First-principles data

hexagonal Cu2Ge3 (P6_3/mmc), same cell size and shape as Au2Ge3 | HSEsol | mean density of states in a window of roughly ±0.2 eV centred on EF 0.398 states/eV per atom